Simulation summary

transition-state theory on rev-vdW-DF2//r2SCAN+rVV10 run on amorphous HfO2 with 6.7 OH per nm², reaction O-[C3H9Si]* + GaMe3 → O-GaMe2* + [C3H9Si]Me (GaMe3 = trimethylgallium) at a full inhibitor layer of (dimethylamino)trimethylsilane (bound by SiMe3(NMe2) + H* → SiC3H9* + C2H7N; 2.5 per nm²), less one molecule per cell,, 1.19 nm² cell, gas at 10 Pa (remark: not checked against measurements; one patch of a glass that a learned potential made; with estimated vibrations) finished: log10(net TOF / s⁻¹) at 150 °C, without competing reactions = -19.5, log10(net TOF / s⁻¹) at 250 °C, without competing reactions = -16.3, log10(net TOF / s⁻¹) at 350 °C, without competing reactions = -14.0
optB88-vdW//r2SCAN+rVV10 run on bare (100) face of TiN, reaction GaMe3 → GaMe2* + Me* (GaMe3 = trimethylgallium) at a full inhibitor layer of butanethiol (bound by BuSH → C4H9S* + ½ H2; 5.6 per nm²), in-plane cell area 1.78 nm² (remark: not checked against measurements; from a constrained structure, not a true saddle; its electronic state is in doubt; the inhibitors move aside, over an unknown barrier; the reference layer relaxed to a lower form) finished: barrier height measured from the adsorbed state = 3.77 eV